{"formula": "RaEuAgS3", "sg": "C2/m", "xc": "HSE06 hybrid DFT", "calculated Eg (direct) [eV]": 0.20}
{"formula": "orthorhombic GaLiOS", "sg": "Pmc2₁", "xc": "HSE06 hybrid DFT", "calculated Eg (direct) [eV]": 4.64, "calculated SOC-corrected band gap [eV]": 4.37}